Simulation summary

Fe$_2$Al$_3$Si in Fd$\bar{3}$m / BEEF-vdW / E$_{form}$: -0.4 eV per atom
LaBiOS2 in P4/nmm / r2SCAN+rVV10 / E$_{form}$: -2.0 eV per atom
GaTi$_3$N$_2$ in P6$_3$/mmc / DFT-r2SCAN / atomic volume: 12 Å3/atom
spinel cobalt manganite / HSE06, on the structure from r2SCAN+U / high-frequency relative permittivity: 4.88
TiV$_2$O$_4$ in Imma / r2SCAN+U / site magnetic moment (max.): 2.09 Bohr magnetons / saturation magnetic polarisation J$_s$: 0.45 T / magnetic energy difference ΔE = E$_{other}$ − E$_{FM}$ (lowest-energy other order): -43 meV per magnetic atom
HfTaN in P4/nmm / DFT-r2SCAN / ρ$_{calc}$: 14.69 g/cm3 / decomposition energy ΔE$_d$ (compound minus competing phases): 48 meV per atom / cohesive energy (E$_{coh}$): 7.60 eV per atom / N(E$_F$): 0.44 per eV per atom
MnSn$_2$O$_6$ in P4$_2$/mnm / DFT-r2SCAN / atomic volume: 11 Å3/atom
MnFeGe2 in P21, (102) surface / DFT-r2SCAN / electron work function: 4.4 eV
hexagonal Mn$_3$Ga / DFT-r2SCAN / site magnetic moment (max.): 3.76 Bohr magnetons / saturation magnetic polarisation J$_s$: 0.77 T / Fermi-level spin polarization magnitude: 5 % / magnetic energy difference ΔE = E$_{other}$ − E$_{FM}$ (lowest-energy other order): -94 meV per magnetic atom [experiment: ordered moment = 2.4 μB (D0_19, for Mn); Mn3Ga (D0_19, P63/mmc): saturation magnetisation = 0.0591 T (300 K, sputtered film on Ru (0001))]
V5SiC2 in Cmcm / DFT-r2SCAN / ρ$_{calc}$: 5.69 g/cm3 / decomposition energy ΔE$_d$ (compound minus competing phases): 29 meV per atom / cohesive energy (E$_{coh}$): 6.00 eV per atom / N(E$_F$): 0.45 per eV per atom
Pb$_2$TeSe in R$\bar{3}$m, (10$\bar{1}$1) slab / r2SCAN+rVV10 / E$_{surf}$: 0.5 J/m^2
NaSrAs$_3$O$_9$·3H$_2$O in P$\bar{1}$ / r2SCAN0 / net magnetization: 0.0 μB per atom
NiPt$_2$ in Pnma / DFT-r2SCAN / atomic volume: 14 Å3/atom
CdSb$_2$ in I4$_1$22, (211) slab / DFT-r2SCAN / E$_{surf}$: 0.4 J/m^2
P4Se5 in Pna21 / r2SCAN+D4 / ρ$_{calc}$: 3.31 g/cm3 / decomposition energy ΔE$_d$ (compound minus competing phases): 55 meV per atom
Cu$_2$BeSnS$_4$ in I$\bar{4}$ / DFT-r2SCAN / net magnetization: 0.0 μB per atom